First-principles data

r2SCAN predicts that GaAl₃N₄ in R3m (temperature: 300, grain: 20) has a phonon thermal conductivity κph in the direction where it is highest, from the Boltzmann equation with r2SCAN at 300 K of 168.14 W/(m·K), an average lattice thermal conductivity κL at 300 K without isotope scattering (Boltzmann transport equation, r2SCAN) of 143.07 W/(m·K), a r2SCAN BTE 4ph share of heat-carrying phonon scattering at T = 300 K of 1.9 %, a κ-weighted median phonon MFP (r2SCAN, BTE, 300 K) of 153.4 nm, an aa component of the lattice thermal conductivity tensor at 300 K (BTE with r2SCAN force constants) of 168.14 W/(m·K) and a component of the lattice thermal conductivity tensor along b at 300 K (DFT-r2SCAN, BTE) of 168.14 W/(m·K).

HSE06 with spin-orbit coupling predicts that K₂SrHgSbAs in Pmc2₁ has a CBM spin splitting (HSE06) of 14 meV, a Rashba parameter at the conduction band minimum (HSE06) of 0.92 eV Å, a single-axis share of the spin texture at the conduction band minimum in HSE06 of 89 % and an overall weight of one spin axis in the CB-edge spin texture with the HSE06 hybrid functional of 89 %.

r2SCAN gives TiTc₂Al in Fm3̄m a compression modulus of 209 GPa.

HSE06 predicts that ZnPt₃O₇ in R3̄ has a theoretical E_gap of 3.17 eV.